We ran r2SCAN with semicore states on an O atom (bonded to 2 In and 1 Ga at 1.82 to 2.14 Å) in a-InGaZnO (In:Ga:Zn = 3:2:1) (melt-quench model no. 3, without defects) (remark: such values missed their lab check; a learned potential made the glass) and found that its ¹⁷O QCC (C_Q) is -4.15 MHz. We ran LAK on r2SCAN geometries on an O atom (bonded to 2 In, 1 Ga and 1 Zn; 3.35 Å from the defect) at interstitial H (charge +1; as a hydroxyl; nearest metals Zn at 2.5 Å, In at 2.7 Å, Zn at 2.7 Å, In at 2.8 Å and Ga at 3.1 Å) in a-InGaZnO (In:Ga:Zn = 2:3:1) (remark: such values missed their lab check; a learned potential made the glass; includes a lasting rearrangement of the glass) and found that its ¹⁷O QCC (C_Q) is 1.53 MHz. We ran HSE06 on r2SCAN geometries on an O atom (bonded to 4 In; 2.38 Å from the defect) at an O vacancy (charge +2; the missing O was bonded to 4 In; nearest metals In at 2.1 Å, In at 2.2 Å, In at 2.4 Å, In at 2.7 Å and In at 3.2 Å) in a-InGaO (In:Ga = 2:1) (remark: such values missed their lab check; a learned potential made the glass) and found that its ¹⁷O QCC (C_Q) is 1.76 MHz. We ran r²SCAN on an O atom (bonded to 2 In, 1 Ga and 1 Zn; 3.04 Å from the defect) at an O vacancy (charge 0; the missing O was bonded to 1 In, 1 Ga and 1 Zn; nearest metals Ga at 1.7 Å, Zn at 1.9 Å, In at 2.4 Å, Zn at 3.0 Å and Zn at 3.5 Å) in a-InGaZnO (In:Ga:Zn = 4:2:3) (remark: such values missed their lab check; a learned potential made the glass) and found that its ¹⁷O QCC (C_Q) is 2.77 MHz and its asymmetry η_Q of the quadrupole coupling tensor is 0.72. When an O atom (bonded to 4 In at 2.06 to 2.44 Å) in amorphous form of In2O3 (melt-quench model no. 6, without defects) is calculated with LAK on r2SCAN geometries (remark: such values missed their lab check; a learned potential made the glass), the ¹⁷O QCC (C_Q) is -2.18 MHz. When an O atom (bonded to 3 Ga; 3.16 Å from the defect) at an O vacancy holding one H (charge +1; as H on metal; the missing O was bonded to 3 Ga; nearest metals Ga at 2.0 Å, Ga at 2.1 Å, Ga at 2.2 Å, In at 3.5 Å and In at 3.7 Å) in amorphous In-Ga oxide (In:Ga = 1:5) is calculated with HSE06 on r2SCAN geometries (remark: such values missed their lab check; a learned potential made the glass), the ¹⁷O QCC (C_Q) is 5.66 MHz. We ran HSE06 on r2SCAN geometries on an O atom (bonded to 2 Ga and 1 Zn; 3.17 Å from the defect) at interstitial H (charge -1; as H on metal; nearest metals Zn at 1.7 Å, Ga at 1.9 Å, Ga at 2.8 Å, In at 2.8 Å and Zn at 2.9 Å) in amorphous In-Ga-Zn oxide (In:Ga:Zn = 1:3:6) (remark: such values missed their lab check; a learned potential made the glass; usually not the lowest form at this charge) and found that its ¹⁷O QCC (C_Q) is 5.43 MHz. We ran r²SCAN on an O atom (bonded to 1 In and 3 Zn; 3.17 Å from the defect) at an O vacancy holding one H (charge +1; as H on metal; the missing O was bonded to 2 In and 1 Zn; nearest metals Zn at 1.8 Å, In at 2.0 Å, In at 2.3 Å, In at 3.2 Å and Zn at 3.5 Å) in a-InZnO (In:Zn = 1:2) (remark: such values missed their lab check; a learned potential made the glass) and found that its ¹⁷O QCC (C_Q) is 2.87 MHz and its asymmetry η_Q of the quadrupole coupling tensor is 0.85. When an O atom (bonded to 3 In and 1 Ga; 3.51 Å from the defect) at interstitial H (charge -1; as a hydroxyl; nearest metals Ga at 2.3 Å, In at 2.6 Å, In at 2.8 Å, Ga at 3.0 Å and In at 3.3 Å) in amorphous In-Ga oxide (In:Ga = 3:1) is calculated with HSE06 on r2SCAN geometries (remark: such values missed their lab check; a learned potential made the glass; the structure isn't a minimum in HSE06; it may ionize in a larger cell; metals trap two of the electrons, and in HSE06 such forms are almost never as stable as charge +1; includes a lasting rearrangement of the glass), the ¹⁷O QCC (C_Q) is -3.30 MHz. We ran r2SCAN with semicore states on an O atom (bonded to 1 In, 1 Ga and 1 Zn at 1.83 to 2.25 Å) in amorphous In-Ga-Zn oxide (In:Ga:Zn = 2:1:2) (defect-free, quenched sample 7) (remark: such values missed their lab check; a learned potential made the glass) and found that its ¹⁷O QCC (C_Q) is 5.80 MHz. We ran r²SCAN on an O atom (bonded to 3 In and 1 Ga; 2.55 Å from the defect) at an O vacancy with one H 3.3 Å away (charge -1; as H on metal; the missing O was bonded to 2 Ga and 1 Zn; the metals nearest to the vacant site are Ga at 1.6 Å, In at 2.0 Å, Ga at 2.2 Å, Zn at 3.3 Å and In at 3.7 Å) in a-InGaZnO (In:Ga:Zn = 10:1:1) (remark: such values missed their lab check; a learned potential made the glass; it may ionize in a larger cell; metals trap two of the electrons, and in HSE06 such forms are almost never as stable as charge +1; includes a lasting rearrangement of the glass) and found that its ¹⁷O QCC (C_Q) is 3.75 MHz and its asymmetry η_Q of the quadrupole coupling tensor is 0.67. We ran LAK on r2SCAN geometries on an O atom (bonded to 1 In and 3 Zn at 1.93 to 2.48 Å) in a-InGaZnO (In:Ga:Zn = 2:1:3) (melt-quench model no. 6, without defects) (remark: such values missed their lab check; a learned potential made the glass; the sign means little, as η is near 1) and found that its ¹⁷O QCC (C_Q) is 2.45 MHz. When an O atom (bonded to 3 Ga at 1.83 to 1.97 Å) (the higher in coupling of 2 such) in amorphous In-Ga-Zn oxide (In:Ga:Zn = 1:4:1) (defect-free, quenched sample 7) is calculated with r2SCAN with semicore states (remark: such values missed their lab check; a learned potential made the glass), the ¹⁷O QCC (C_Q) is 5.54 MHz. When an O atom (bonded to 3 In and 1 Ga; 3.60 Å from the defect) at an O vacancy holding one H (charge -1; as H on metal; the missing O was bonded to 3 Ga; nearest metals Ga at 1.9 Å, Ga at 2.2 Å, Ga at 2.5 Å, Ga at 2.5 Å and Ga at 2.9 Å) in a-InGaO (In:Ga = 1:2) is calculated with LAK on r2SCAN geometries (remark: such values missed their lab check; a learned potential made the glass; metals trap two of the electrons, and in HSE06 such forms are almost never as stable as charge +1; includes a lasting rearrangement of the glass), the ¹⁷O QCC (C_Q) is 2.66 MHz. We ran LAK on r2SCAN geometries on an O atom (bonded to 4 Zn at 1.95 to 2.03 Å) in a-GaZnO (Ga:Zn = 1:5) (melt-quench model no. 5, without defects) (remark: such values missed their lab check; a learned potential made the glass; the sign means little, as η is near 1) and found that its ¹⁷O QCC (C_Q) is 1.56 MHz. When an O atom (bonded to 2 In and 1 Zn; 3.60 Å from the defect) at interstitial H (charge -1; as H on metal; nearest metals Zn at 1.6 Å, In at 1.9 Å, Ga at 2.8 Å, In at 2.9 Å and Ga at 3.0 Å) in a-InGaZnO (In:Ga:Zn = 4:1:1) is calculated with LAK on r2SCAN geometries (remark: such values missed their lab check; a learned potential made the glass; usually not the lowest form at this charge; includes a lasting rearrangement of the glass), the ¹⁷O QCC (C_Q) is 5.25 MHz. When an O atom (bonded to 1 Ga and 3 Zn; 2.79 Å from the defect) at interstitial H (charge -1; as a hydroxyl; nearest metals Zn at 2.3 Å, Zn at 2.4 Å, Zn at 2.4 Å, Zn at 2.7 Å and Ga at 2.9 Å) in a-GaZnO (Ga:Zn = 1:2) is calculated with LAK on r2SCAN geometries (remark: such values missed their lab check; a learned potential made the glass; it may ionize in a larger cell; metals trap two of the electrons, and in HSE06 such forms are almost never as stable as charge +1; includes a lasting rearrangement of the glass), the ¹⁷O QCC (C_Q) is -1.24 MHz. We ran r2SCAN with semicore states on an O atom (bonded to 1 In and 2 Ga at 1.84 to 2.18 Å) in a-InGaO (In:Ga = 1:1) (melt-quench model no. 5, without defects) (remark: such values missed their lab check; a learned potential made the glass) and found that its ¹⁷O QCC (C_Q) is 5.16 MHz. We ran HSE06 on r2SCAN geometries on an O atom (bonded to 1 Ga and 2 Zn; 1.96 Å from the defect) at an O vacancy (charge +2; the missing O was bonded to 2 Ga and 1 Zn; nearest metals Ga at 1.9 Å, Ga at 2.0 Å, Zn at 2.0 Å, Zn at 3.2 Å and Ga at 3.3 Å) in a-GaZnO (Ga:Zn = 2:1) (remark: such values missed their lab check; a learned potential made the glass; includes a lasting rearrangement of the glass) and found that its ¹⁷O QCC (C_Q) is 5.55 MHz. When an O atom (bonded to 2 In and 2 Zn; 3.00 Å from the defect) at an O vacancy holding one H (charge -1; as H on metal; the missing O was bonded to 1 In and 3 Zn; nearest metals Zn at 1.3 Å, In at 2.0 Å, Zn at 2.1 Å, Zn at 2.3 Å and Zn at 3.1 Å) in a-InZnO (In:Zn = 1:3) is calculated with LAK on r2SCAN geometries (remark: such values missed their lab check; a learned potential made the glass; it may ionize in a larger cell; metals trap two of the electrons, and in HSE06 such forms are almost never as stable as charge +1), the ¹⁷O QCC (C_Q) is 3.75 MHz. When an O atom (of a hydroxyl; neighbours Zn at 2.05 Å (which has 4 O), Zn at 2.15 Å (4 O), In at 2.30 Å (5 O); H at 0.970 Å; 0.97 Å from the defect) at interstitial H (charge -1; as a hydroxyl; nearest metals Zn at 2.6 Å, Zn at 2.7 Å, Ga at 2.7 Å, In at 2.8 Å and Ga at 2.9 Å) in a-InGaZnO (In:Ga:Zn = 1:3:2) is calculated with LAK on r2SCAN geometries (remark: such values missed their lab check; a learned potential made the glass; metals trap two of the electrons, and in HSE06 such forms are almost never as stable as charge +1), the ¹⁷O QCC (C_Q) is -5.45 MHz and the asymmetry η_Q of the quadrupole coupling tensor is 0.39. We ran r²SCAN on an O atom (bonded to 1 In and 2 Ga; 3.12 Å from the defect) at an O vacancy holding one H (charge -1; as H on metal; the missing O was bonded to 1 In, 1 Ga and 1 Zn; nearest metals In at 1.6 Å, Zn at 1.9 Å, Ga at 2.1 Å, Ga at 3.1 Å and Ga at 3.3 Å) in a-InGaZnO (In:Ga:Zn = 1:2:1) (remark: such values missed their lab check; a learned potential made the glass; it may ionize in a larger cell; metals trap two of the electrons, and in HSE06 such forms are almost never as stable as charge +1; includes a lasting rearrangement of the glass) and found that its ¹⁷O QCC (C_Q) is 5.18 MHz and its asymmetry η_Q of the quadrupole coupling tensor is 0.59. We ran HSE06 on r2SCAN geometries on an O atom (bonded to 2 In and 1 Zn; 3.46 Å from the defect) at interstitial H (charge -1; as a hydroxyl; nearest metals Zn at 2.5 Å, Zn at 2.5 Å, Zn at 2.5 Å, Zn at 2.6 Å and Zn at 3.1 Å) in a-InZnO (In:Zn = 1:5) (remark: such values missed their lab check; a learned potential made the glass; it may ionize in a larger cell; metals trap two of the electrons, and in HSE06 such forms are almost never as stable as charge +1) and found that its ¹⁷O QCC (C_Q) is 4.42 MHz. When an O atom (bonded to 3 In and 1 Zn; 2.98 Å from the defect) at an O vacancy (charge +2; the missing O was bonded to 2 In and 2 Zn; nearest metals In at 2.1 Å, Zn at 2.4 Å, In at 2.6 Å, Zn at 2.8 Å and Zn at 2.8 Å) in a-InGaZnO (In:Ga:Zn = 5:1:3) is calculated with r²SCAN (remark: such values missed their lab check; a learned potential made the glass; includes a lasting rearrangement of the glass), the ¹⁷O QCC (C_Q) is -1.82 MHz and the asymmetry η_Q of the quadrupole coupling tensor is 0.51.